Simulation summary

hybrid DFT (HSE06) run on hydrogen interstitial close to the amorphous Al2O3/amorphous InGa3Zn2O8 interface, 0.6 Å inside a-InGa3Zn2O8 from interface 1, coordinated by 1 O (q = +1) or by 1 Ga and 1 Zn (q = -1) (remark: one site in one model; a metastable level; the glass itself may hold the carrier; the H stays a proton, with its electrons on the stack's own atoms; not converged with the cell's size; its depth differs with its charge; this method missed its lab check) finished: Fermi level above the amorphous InGa3Zn2O8 VBM at which charge states 0 and -1 have equal formation energy = 2.49 eV, E_c − E(0/-1), amorphous InGa3Zn2O8 = 0.37 eV, Fermi level above the amorphous Al2O3 VBM at which charge states 0 and -1 have equal formation energy = 2.23 eV, E_c − E(0/-1), amorphous Al2O3 = 3.20 eV
hybrid DFT (HSE06) run on near-interface Ga vacancy with 2 added H in an amorphous HfO2/amorphous InGa3Zn2O8 stack, a-InGa3Zn2O8 side of interface 1, d = 3.0 Å (remark: one site in one model; the passivant doesn't stay bonded at the defect; includes a wider rearrangement of the stack; an unsure charge correction; this method missed its lab check) finished: Fermi level above the amorphous InGa3Zn2O8 VBM at which charge states +2 and -1 have equal formation energy = 1.85 eV